Calculated properties

## trigonal BaMg$_{2}$Sb$_{2}$ (0001) with a cubic LaMg (111) overlayer
r²SCAN+rVV10 with HSE06 band edges results
remark: this method failed a lab check: a barrier's change between two metals on one substrate
n-SBH: 0.22 eV
p-SBH: 0.94 eV

## BaGe on AlGaN2(10-10)
r²SCAN with HSE06 band edges results
remark: this method failed its lab check
n-SBH: 1.74 eV
p-SBH: 2.45 eV

## Mg/4H-SiC (0001) Schottky junction
r²SCAN with HSE06 band edges results
remark: this method failed its lab check
n-SBH: 1.01 eV
p-SBH: 2.13 eV
lab value: Mg on SiC (6H): Schottky barrier for electrons 0.3 eV (n-type, Si-face, I-V)

## Pnma TiSi(001) on Cmm2 V2MoO8(010)
r²SCAN+rVV10 with HSE06 band edges results
remark: this method failed a lab check: a barrier's change between two metals on one substrate
n-SBH: -0.22 eV
p-SBH: 2.17 eV

## Ho/Cd$_{2}$SeTe (110) Schottky junction
r²SCAN with HSE06 band edges results
remark: this method failed a lab check: a barrier's change between two contacts on one III–V crystal; this method failed a lab check: a barrier's change between two nitrides or other such compounds on Si or Ge; 4f levels left out
n-SBH: -0.27 eV
p-SBH: 1.36 eV

## a-HfO$_{2}$/InP stack
r²SCAN with hybrid band edges, after melting in r²SCAN results
remark: this method failed its lab check
conduction-band edge of HfO$_{2}$ above that of InP: 2.602 eV
valence-band edge of InP above that of HfO$_{2}$: 2.302 eV

## HfAl3 on AlAs(110)
r²SCAN with HSE06 band edges results
remark: this method failed its lab check
n-SBH: 0.88 eV
p-SBH: 1.12 eV

## tetragonal CuGaS$_{2}$ (110) with a cubic CoSi (110) overlayer
r²SCAN+rVV10 with HSE06 band edges results
remark: this method failed a lab check: a barrier's change between two metals on one substrate
n-SBH: 1.03 eV
p-SBH: 1.16 eV

## W/6H-SiC (0001) Schottky junction
r²SCAN with HSE06 band edges results
remark: this method failed its lab check
n-SBH: 1.12 eV
p-SBH: 1.79 eV
lab value: W on SiC (6H): Schottky barrier for electrons 0.84 eV (445 K, n-type), Schottky barrier for holes 1.67 eV (473 K, p-type)

## amorphous Y0.7Hf0.3O1N0.43 on 4H-SiC
r²SCAN with hybrid band edges results
remark: a learned potential made the glass; this method failed a lab check: barrier for electrons
conduction-band edge of Y$_{0.7}$Hf$_{0.3}$O$_{1}$N$_{0.43}$ above that of 4H-SiC: -0.323 eV

## Ir (111) coating on corundum-type Ga$_{2}$O$_{3}$ (0001)
r²SCAN+rVV10 with HSE06 band edges results
n-SBH: 2.28 eV
lab value: Ir on Ga2O3 (β): Schottky barrier for electrons 1.29 eV (n-type, e-beam evaporated contact, ideality factor 1.45, I-V)

## V$_{3}$Si/InGaAs$_{2}$ (001) Schottky junction
r²SCAN with HSE06 band edges results
remark: this method failed a lab check: a barrier's change between two contacts on one III–V crystal; this method failed a lab check: a barrier's change between two nitrides or other such compounds on Si or Ge
n-SBH: -0.01 eV
p-SBH: 0.53 eV

## Ir (111) coating on Ca-terminated CaZrO$_{3}$ (010)
r²SCAN+rVV10 with HSE06 band edges results
n-SBH: 2.23 eV

## Ti$_{2}$AlN/AlGaN$_{2}$ (0001) Schottky junction
r²SCAN with HSE06 band edges results
remark: this method failed its lab check
n-SBH: 2.35 eV
p-SBH: 1.83 eV

## OsB$_{2}$/SiGe (001) Schottky junction
r²SCAN with HSE06 band edges results
remark: this method failed its lab check
n-SBH: 0.67 eV
p-SBH: 0.36 eV

## NbAu$_{2}$/ZnO (10$\bar{1}$0) Schottky junction
r²SCAN with HSE06 band edges results
remark: this method failed its lab check
n-SBH: -0.31 eV
p-SBH: 2.81 eV